Relaxed structures from a DFT study of Te on Ge's site at the perfect screw dislocation in Ge (Fd-3m)

They can include metastable forms and reference structures, such as a clean host or a free molecule. Learned potentials proposed many of the starting structures, and made any amorphous part.

The defect in the dipole's cell (Ge575Te), relaxed in r2SCAN:
576
Lattice="21.2816 -19.7002 2.0054 20.7081 19.7002 -2.014 0 0 16.0607" pbc="T T T"
Ge 30.161 10.264 -0.984
Ge 27.828 9.487 -0.752
Ge 13.867 6.902 -0.66
Ge 13.871 9.36 -0.728
Ge 16.189 10.2 -0.586
Ge 23.172 10.285 -0.557
Ge 16.189 12.66 -0.561
Ge 25.487 13.592 -0.601
Ge 18.552 6.132 -0.485
Ge 25.507 6.194 -0.538
Ge 20.865 6.98 -0.468
Ge 20.856 9.439 -0.519
Ge 23.167 12.746 -0.514
Ge 18.502 13.505 -0.48
Ge 25.504 3.737 -0.383
Ge 18.48 15.964 -0.354
Ge 23.204 2.888 -0.295
Ge 18.583 3.675 -0.335
Ge 20.786 16.819 -0.325
Ge 20.723 19.275 -0.077
Ge 14.191 -0.477 0.05
Ge 16.448 0.377 -0.03
Ge 40.817 0.4 -0.019
Ge 5.842 0.472 0.079
Ge 30.069 0.531 0.337
Ge 36.067 3.635 0.301
Ge 25.746 -3.67 0.414
Ge 14.116 -2.94 0.373
Ge 5.719 2.92 0.365
Ge 33.753 2.72 0.536
Ge 28.062 -2.824 0.564
Ge 8.051 3.671 0.624
Ge 11.836 -3.876 0.668
Ge 8.048 6.15 0.728
Ge 11.824 -6.295 0.75
Ge 30.461 -6.969 0.868
Ge 31.3 7.055 1.004
Ge 10.36 9.421 1.007
Ge 31.337 9.499 1
Ge 9.468 -6.977 1.095
Ge 10.362 6.953 1.089
Ge 32.774 -6.159 1.215
Ge 12.696 10.196 1.229
Ge 32.768 -3.675 1.309
Ge 28.95 6.309 1.269
Ge 26.668 10.296 1.307
Ge 7.067 -2.773 1.438
Ge 12.756 2.796 1.404
Ge 15.051 6.104 1.398
Ge 17.365 9.391 1.435
Ge 24.344 9.473 1.437
Ge 26.672 12.763 1.357
Ge 15.01 13.49 1.424
Ge 35.101 -2.923 1.542
Ge 28.833 3.898 1.464
Ge 17.372 6.934 1.494
Ge 24.347 7.014 1.48
Ge 19.679 10.239 1.486
Ge 19.671 12.698 1.521
Ge 21.984 13.543 1.516
Ge 4.753 -3.641 1.559
Ge 15.072 3.642 1.553
Ge 22.034 6.165 1.551
Ge 10.757 -0.569 1.672
Ge 19.751 2.852 1.713
Ge 26.603 2.918 1.666
Ge 22.052 3.705 1.701
Ge 21.956 16 1.65
Ge 34.971 -0.464 1.799
Ge 37.299 0.376 1.944
Ge 26.622 0.45 1.941
Ge 17.539 -0.456 2.04
Ge 24.366 -0.405 2.01
Ge 2.296 0.437 1.974
Ge 12.974 0.368 1.964
Ge 19.84 0.399 1.99
Ge 6.98 -0.34 2.109
Ge 20.054 -16.844 2.251
Ge 22.356 -15.986 2.283
Ge 22.233 -3.704 2.307
Ge 17.595 -2.912 2.279
Ge 37.231 2.828 2.288
Ge 22.324 -13.528 2.424
Ge 19.954 -7.003 2.438
Ge 22.268 -6.16 2.449
Ge 15.287 -3.755 2.383
Ge 24.537 -2.851 2.354
Ge 4.551 3.739 2.379
Ge 17.667 -12.764 2.465
Ge 24.638 -12.686 2.505
Ge 17.65 -10.303 2.524
Ge 24.635 -10.226 2.541
Ge 19.968 -9.462 2.478
Ge 15.302 -6.211 2.524
Ge 15.346 -13.604 2.572
Ge 26.954 -6.924 2.62
Ge 10.626 -2.893 2.614
Ge 12.983 -9.49 2.744
Ge 26.951 -9.382 2.683
Ge 12.988 -7.04 2.746
Ge 29.307 -3.654 2.696
Ge 32.47 3.673 2.656
Ge 29.292 -6.128 2.814
Ge 9.208 3.007 2.756
Ge 32.534 6.131 2.864
Ge 9.108 0.598 3.043
Ge 30.079 0.598 2.971
Ge 30.154 10.303 3.063
Ge 33.979 -7.049 3.221
Ge 8.296 -6.124 3.176
Ge 11.551 6.113 3.168
Ge 8.316 -3.651 3.286
Ge 31.619 -2.888 3.347
Ge 30.149 3.009 3.29
Ge 11.557 3.643 3.312
Ge 27.819 7.046 3.341
Ge 13.864 9.397 3.291
Ge 27.827 9.503 3.306
Ge 13.873 6.932 3.361
Ge 16.192 10.206 3.419
Ge 16.186 12.662 3.436
Ge 25.482 13.579 3.403
Ge 18.545 6.125 3.529
Ge 25.503 6.206 3.494
Ge 20.859 6.974 3.546
Ge 20.852 9.433 3.494
Ge 23.168 10.278 3.459
Ge 23.164 12.737 3.498
Ge 18.498 13.512 3.531
Ge 36.277 -3.747 3.551
Ge 3.55 -2.839 3.625
Ge 16.261 2.816 3.623
Ge 38.589 -2.911 3.669
Ge 23.194 2.888 3.747
Ge 18.572 3.666 3.681
Ge 25.479 3.749 3.663
Ge 18.478 15.972 3.656
Ge 20.783 16.822 3.689
Ge 38.536 -0.451 3.898
Ge 27.955 -0.349 3.894
Ge 3.388 -0.395 3.97
Ge 20.999 -0.427 4.031
Ge 16.309 0.37 3.993
Ge 23.279 0.433 4.008
Ge 33.962 0.381 3.958
Ge 40.839 0.4 3.963
Ge 20.708 19.276 3.958
Ge 13.991 -0.491 4.101
Ge 5.645 0.457 4.058
Ge 23.53 -16.81 4.261
Ge 18.849 -16.029 4.279
Ge 18.761 -3.735 4.305
Ge 21.066 -2.882 4.283
Ge 31.756 -0.568 4.304
Ge 21.152 -12.723 4.443
Ge 18.789 -6.193 4.44
Ge 25.739 -3.647 4.427
Ge 14.114 -2.939 4.389
Ge 5.726 2.92 4.377
Ge 36.056 3.641 4.38
Ge 18.836 -13.57 4.452
Ge 25.81 -13.504 4.514
Ge 21.141 -10.262 4.489
Ge 16.479 -9.491 4.549
Ge 23.46 -9.42 4.533
Ge 16.474 -7.031 4.519
Ge 23.451 -6.958 4.483
Ge 28.056 -2.786 4.549
Ge 33.729 2.806 4.534
Ge 14.161 -12.786 4.63
Ge 25.771 -6.113 4.581
Ge 11.78 -3.685 4.646
Ge 28.131 -12.688 4.691
Ge 14.163 -10.33 4.697
Ge 28.13 -10.231 4.706
Ge 8.001 3.859 4.677
Ge 11.78 -6.163 4.756
Ge 8.004 6.278 4.758
Ge 30.466 -6.987 4.889
Ge 31.345 6.965 4.937
Ge 30.458 -9.448 4.962
Ge 10.365 9.426 5.023
Ge 31.349 9.43 4.99
Ge 9.459 -6.94 5.136
Ge 10.357 6.966 5.097
Ge 32.821 -6.297 5.217
Ge 32.832 -3.877 5.289
Ge 29.03 6.156 5.282
Ge 12.694 10.207 5.275
Ge 26.647 10.327 5.33
Ge 7.076 -2.816 5.422
Ge 29.017 3.678 5.419
Ge 15.048 6.09 5.411
Ge 17.362 9.394 5.448
Ge 26.652 12.781 5.382
Ge 15.025 13.458 5.438
Ge 12.764 2.759 5.452
Ge 17.368 6.933 5.51
Ge 24.337 7.017 5.504
Ge 24.335 9.476 5.459
Ge 19.679 10.24 5.499
Ge 19.673 12.701 5.531
Ge 21.989 13.548 5.528
Ge 4.758 -3.661 5.562
Ge 35.113 -2.94 5.566
Ge 15.078 3.622 5.573
Ge 22.025 6.17 5.569
Ge 9.075 0.55 5.684
Ge 19.739 2.854 5.732
Ge 26.689 2.92 5.651
Ge 22.037 3.712 5.726
Ge 21.964 16.008 5.661
Ge 35.191 -0.473 5.869
Ge 26.822 0.47 5.921
Ge 17.533 -0.46 6.007
Ge 6.86 -0.389 5.975
Ge 24.506 -0.394 6.02
Ge 2.299 0.434 6.037
Ge 19.816 0.399 5.981
Ge 37.451 0.371 5.971
Ge 12.855 0.324 6.129
Ge 20.04 -16.846 6.248
Ge 22.351 -15.996 6.285
Ge 22.245 -3.693 6.326
Ge 17.585 -2.914 6.286
Ge 37.279 2.816 6.31
Ge 22.33 -13.537 6.436
Ge 15.281 -3.763 6.403
Ge 24.556 -2.841 6.38
Ge 4.554 3.74 6.382
Ge 17.658 -12.758 6.486
Ge 24.644 -12.693 6.519
Ge 17.651 -10.298 6.542
Ge 19.969 -9.456 6.498
Ge 19.959 -6.997 6.458
Ge 15.3 -6.22 6.531
Ge 22.275 -6.152 6.467
Ge 15.34 -13.6 6.593
Ge 24.633 -10.235 6.555
Ge 26.95 -6.954 6.627
Ge 9.205 2.873 6.624
Ge 12.974 -9.497 6.726
Ge 26.959 -9.419 6.69
Ge 12.978 -7.037 6.71
Ge 29.271 -3.665 6.68
Ge 32.513 3.626 6.717
Ge 29.273 -6.136 6.821
Ge 10.626 -3.021 6.779
Ge 31.729 -0.616 6.944
Ge 32.525 6.103 6.867
Ge 10.726 -0.612 7.062
Ge 30.169 10.252 7.057
Ge 8.272 -6.113 7.211
Ge 31.626 -3.028 7.216
Ge 11.529 6.107 7.176
Ge 33.977 -7.037 7.288
Ge 8.274 -3.647 7.341
Ge 11.513 3.634 7.297
Ge 27.831 7.031 7.289
Ge 13.87 9.36 7.302
Ge 27.833 9.483 7.282
Ge 30.204 2.889 7.432
Ge 13.866 6.902 7.371
Ge 16.189 10.197 7.439
Ge 25.482 13.596 7.434
Ge 36.302 -3.795 7.544
Ge 18.549 6.136 7.548
Ge 25.518 6.194 7.497
Ge 20.851 9.443 7.514
Ge 23.167 10.29 7.478
Ge 16.191 12.653 7.46
Ge 23.162 12.751 7.519
Ge 18.503 13.502 7.548
Ge 3.568 -2.841 7.631
Ge 20.862 6.983 7.566
Ge 38.596 -2.922 7.691
Ge 16.273 2.823 7.651
Ge 23.226 2.89 7.743
Ge 18.574 3.679 7.702
Ge 25.535 3.738 7.658
Ge 18.483 15.96 7.673
Ge 20.788 16.818 7.702
Ge 33.875 0.307 7.837
Ge 20.731 19.272 7.95
Ge 38.557 -0.468 7.959
Ge 3.526 -0.393 7.993
Ge 20.98 -0.425 8.02
Ge 27.857 -0.386 8.047
Ge 16.446 0.377 8.002
Ge 23.28 0.432 7.974
Ge 40.835 0.397 8
Ge 14.189 -0.477 8.081
Ge 5.843 0.472 8.107
Ge 23.533 -16.808 8.271
Ge 18.878 -16.025 8.297
Ge 18.755 -3.729 8.316
Ge 21.061 -2.879 8.294
Ge 30.076 0.553 8.328
Ge 25.752 -3.666 8.444
Ge 14.114 -2.941 8.405
Ge 5.719 2.92 8.391
Ge 36.089 3.614 8.387
Ge 18.844 -13.568 8.462
Ge 25.814 -13.503 8.537
Ge 21.157 -12.722 8.452
Ge 21.145 -10.264 8.502
Ge 23.462 -9.422 8.546
Ge 16.465 -7.033 8.535
Ge 23.452 -6.963 8.498
Ge 18.781 -6.189 8.454
Ge 14.147 -12.78 8.646
Ge 16.473 -9.493 8.567
Ge 25.772 -6.127 8.593
Ge 28.071 -2.818 8.59
Ge 33.779 2.734 8.554
Ge 14.146 -10.311 8.709
Ge 11.835 -3.877 8.7
Ge 8.05 3.67 8.652
Ge 28.125 -12.667 8.757
Ge 28.127 -10.214 8.752
Ge 11.824 -6.296 8.783
Ge 8.047 6.149 8.758
Ge 30.462 -6.976 8.898
Ge 30.463 -9.442 8.978
Ge 31.36 6.951 8.961
Ge 10.359 9.418 9.038
Ge 31.362 9.42 9.008
Ge 9.47 -6.986 9.132
Ge 10.36 6.951 9.119
Ge 32.778 -6.179 9.247
Ge 32.785 -3.704 9.34
Ge 29 6.276 9.282
Ge 12.695 10.19 9.263
Ge 26.671 10.291 9.337
Ge 12.75 2.797 9.436
Ge 29.012 3.858 9.401
Ge 15.048 6.105 9.429
Ge 26.671 12.76 9.388
Ge 7.061 -2.767 9.471
Ge 17.367 6.94 9.526
Ge 24.353 7.014 9.51
Ge 17.36 9.398 9.469
Ge 24.344 9.473 9.467
Ge 19.675 10.242 9.518
Ge 15.019 13.46 9.456
Ge 21.979 13.546 9.549
Ge 4.748 -3.637 9.593
Ge 35.14 -3.01 9.55
Ge 15.066 3.644 9.586
Ge 22.038 6.166 9.582
Ge 19.667 12.7 9.554
Ge 10.754 -0.568 9.703
Ge 19.753 2.854 9.742
Ge 26.723 2.92 9.665
Ge 22.057 3.706 9.727
Ge 21.95 16.003 9.685
Ge 35.054 -0.587 9.8
Ge 24.382 -0.399 10.039
Ge 2.301 0.437 10.002
Ge 12.97 0.369 9.995
Ge 19.839 0.4 10.021
Ge 37.341 0.353 9.965
Ge 26.642 0.455 9.968
Ge 17.539 -0.457 10.071
Ge 6.974 -0.335 10.143
Ge 20.086 -16.847 10.25
Ge 22.378 -15.984 10.292
Ge 22.238 -3.701 10.336
Ge 17.594 -2.914 10.31
Ge 37.358 2.811 10.284
Ge 15.286 -3.758 10.414
Ge 24.544 -2.847 10.383
Ge 4.552 3.741 10.405
Ge 22.328 -13.527 10.451
Ge 17.662 -12.769 10.497
Ge 24.641 -12.685 10.533
Ge 19.968 -9.463 10.509
Ge 19.956 -7.003 10.468
Ge 22.27 -6.159 10.479
Ge 15.343 -13.617 10.591
Ge 17.651 -10.308 10.554
Ge 24.638 -10.224 10.57
Ge 26.957 -6.923 10.649
Ge 15.3 -6.215 10.554
Ge 10.623 -2.893 10.645
Ge 26.953 -9.381 10.712
Ge 29.315 -3.653 10.721
Ge 32.621 3.585 10.735
Ge 12.984 -9.499 10.77
Ge 12.987 -7.048 10.775
Ge 29.295 -6.127 10.841
Ge 9.201 3.008 10.789
Ge 32.568 6.066 10.88
Ge 30.107 0.597 10.966
Ge 9.104 0.598 11.075
Ge 30.169 10.275 11.061
Ge 8.294 -6.123 11.203
Ge 11.548 6.113 11.2
Ge 33.98 -7.057 11.257
Ge 8.312 -3.65 11.316
Ge 30.242 2.998 11.322
Ge 11.551 3.642 11.345
Ge 27.844 7.02 11.349
Ge 13.862 9.397 11.326
Ge 27.841 9.481 11.325
Ge 31.632 -2.896 11.367
Ge 13.871 6.931 11.394
Ge 25.48 13.579 11.432
Ge 25.519 6.2 11.516
Ge 20.851 9.434 11.524
Ge 16.189 10.208 11.461
Ge 23.167 10.278 11.487
Ge 16.182 12.664 11.485
Ge 23.162 12.738 11.529
Ge 36.296 -3.791 11.58
Ge 18.543 6.127 11.559
Ge 20.858 6.975 11.574
Ge 18.496 13.511 11.569
Ge 38.596 -2.924 11.701
Ge 3.544 -2.836 11.659
Ge 16.259 2.815 11.652
Ge 18.57 3.668 11.707
Ge 25.527 3.742 11.65
Ge 18.473 15.971 11.697
Ge 20.778 16.824 11.726
Ge 23.225 2.889 11.756
Ge 38.556 -0.465 11.931
Ge 27.982 -0.344 11.917
Ge 34.062 0.252 11.894
Ge 3.382 -0.392 12.005
Ge 16.307 0.369 12.022
Ge 23.287 0.434 12.033
Ge 40.854 0.395 11.993
Ge 20.701 19.278 12
Ge 13.989 -0.492 12.13
Ge 21.004 -0.426 12.059
Ge 5.639 0.461 12.092
Ge 23.534 -16.809 12.284
Ge 18.936 -16.03 12.287
Ge 18.764 -3.734 12.334
Ge 21.07 -2.881 12.312
Ge 31.798 -0.566 12.276
Ge 36.208 3.629 12.329
Ge 14.112 -2.94 12.418
Ge 5.716 2.924 12.412
Ge 18.846 -13.572 12.477
Ge 25.81 -13.503 12.544
Ge 21.158 -12.719 12.472
Ge 21.147 -10.259 12.518
Ge 16.477 -7.032 12.548
Ge 23.456 -6.955 12.512
Ge 18.791 -6.192 12.469
Ge 25.747 -3.643 12.455
Ge 34.015 2.617 12.47
Ge 14.17 -12.789 12.649
Ge 16.483 -9.492 12.58
Ge 23.465 -9.417 12.562
Ge 25.775 -6.11 12.61
Ge 28.065 -2.782 12.574
Ge 28.13 -12.688 12.721
Ge 14.168 -10.334 12.724
Ge 28.13 -10.231 12.737
Ge 11.779 -3.688 12.674
Ge 7.994 3.86 12.71
Ge 11.779 -6.167 12.781
Ge 8.002 6.279 12.79
Ge 30.464 -6.986 12.92
Ge 31.344 6.969 12.932
Ge 30.457 -9.447 12.993
Ge 31.348 9.436 13.008
Ge 9.463 -6.96 13.149
Ge 10.356 6.967 13.128
Ge 10.363 9.428 13.055
Ge 32.817 -6.297 13.251
Ge 32.83 -3.877 13.322
Ge 29.033 6.146 13.315
Ge 12.691 10.211 13.309
Ge 26.653 10.318 13.347
Ge 28.994 3.662 13.422
Ge 15.048 6.088 13.442
Ge 26.655 12.774 13.405
Ge 7.073 -2.814 13.45
Ge 12.763 2.758 13.482
Ge 17.368 6.932 13.542
Ge 24.34 7.012 13.522
Ge 17.362 9.394 13.484
Ge 24.339 9.472 13.482
Ge 19.68 10.239 13.531
Ge 15.017 13.473 13.49
Ge 4.755 -3.66 13.592
Ge 35.128 -2.987 13.59
Ge 15.078 3.621 13.603
Ge 22.027 6.168 13.593
Ge 19.673 12.7 13.565
Ge 21.989 13.548 13.56
Ge 9.074 0.55 13.716
Ge 26.67 2.909 13.675
Ge 22.048 3.71 13.734
Ge 21.963 16.009 13.694
Ge 19.746 2.853 13.75
Ge 35.218 -0.54 13.868
Ge 26.83 0.463 13.944
Ge 17.534 -0.46 14.034
Ge 6.857 -0.386 14.005
Ge 24.51 -0.396 14.048
Ge 19.817 0.398 14.006
Ge 37.456 0.362 13.994
Ge 2.292 0.435 14.075
Ge 12.854 0.324 14.159
Ge 20.073 -16.85 14.28
Ge 22.371 -15.995 14.317
Ge 17.587 -2.914 14.315
Ge 37.318 2.815 14.319
Ge 15.282 -3.762 14.431
Ge 22.247 -3.692 14.355
Ge 24.559 -2.843 14.407
Ge 4.546 3.741 14.422
Ge 22.333 -13.536 14.466
Ge 17.667 -12.759 14.517
Ge 24.646 -12.691 14.549
Ge 19.974 -9.454 14.526
Ge 19.962 -6.996 14.487
Ge 22.277 -6.151 14.496
Ge 15.354 -13.615 14.6
Ge 17.658 -10.298 14.57
Ge 24.635 -10.233 14.585
Ge 15.301 -6.219 14.56
Te 32.32 3.732 14.635
Ge 12.977 -9.495 14.749
Ge 26.96 -9.417 14.721
Ge 12.978 -7.034 14.738
Ge 26.951 -6.951 14.658
Ge 29.269 -3.657 14.71
Ge 9.204 2.874 14.656
Ge 10.627 -3.022 14.808
Ge 29.273 -6.13 14.851
Ge 31.713 -0.581 14.922
Ge 32.506 6.386 14.981
Ge 10.726 -0.613 15.092
Ge 8.275 -6.121 15.227
Ge 31.618 -2.997 15.237
Ge 11.529 6.107 15.206
Ge 33.973 -7.032 15.323
Ge 11.513 3.634 15.328
Ge 27.817 7.036 15.31
Ge 8.275 -3.653 15.362
Ge 36.284 -3.773 15.608
Ge 29.91 2.883 15.598
Ge 38.585 -2.916 15.731
Ge 3.568 -2.841 15.663
Ge 16.279 2.822 15.677
Ge 33.871 0.32 15.772
Ge 38.535 -0.461 16.002
Ge 3.524 -0.393 16.027
Ge 20.978 -0.426 16.047
Ge 23.278 0.431 16
Ge 27.845 -0.392 16.084
Ge 23.523 -16.807 16.317
Ge 18.905 -16.028 16.329
Ge 18.757 -3.726 16.345
Ge 21.063 -2.879 16.323
Ge 18.85 -13.571 16.492
Ge 21.16 -12.721 16.483
Ge 21.146 -10.264 16.532
Ge 23.45 -6.964 16.528
Ge 18.785 -6.184 16.483
Ge 25.813 -13.502 16.57
Ge 16.485 -9.48 16.594
Ge 23.462 -9.422 16.577
Ge 16.47 -7.023 16.565
Ge 25.77 -6.13 16.624
Ge 14.191 -12.751 16.678
Ge 14.155 -10.284 16.736
Ge 28.125 -12.665 16.789
Ge 28.127 -10.211 16.783
Ge 30.463 -9.437 17.009
